DFT results

formula & system & functional & smallest distance between an tin atom and any ruthenium atom [angstrom] & smallest distance between an tin atom and any aluminum atom [angstrom] & Sn solute Bader net charge [e] & solute-induced expansion normal to the boundary (relative to the clean boundary) [angstrom] \\
\hline
substitutional Sn on Al sites at the Σ3 (111)[1-10] STGB in CsCl-structured RuAl & solute coverage of 1.62 nm⁻² & DFT (r2SCAN) & 2.71 & 3.16 & 0.59 & 0.07 \\